Computed values

Crystal & Symmetry & Case & Theory & Remark & Result \\
\hline
ZrRuNiIn(110) & F-43m, no. 216 & 9.0 Å film & DFT (r2SCAN) & - & work function 4.1 eV \\
PdGaO2 & R-3m & (10-10) surface, 8.4 Å film & MACE-MPA-0 (machine-learned potential) & - & surface energy 1.4 J/m2 \\
Sc3Si(010) & Pnma, no. 62 & 12.6 Å film & DFT (r2SCAN) & - & surface energy 1.5 J/m2 \\
HfTiMnRh(110) & P4mm, no. 99 & 10.9 Å film & DFT (r2SCAN) & doubtful & mean distance to the nearest neighbour 2.613 Å; distance between the film's outermost nuclei 9.139 Å; shortest distance between two atoms 2.526 Å \\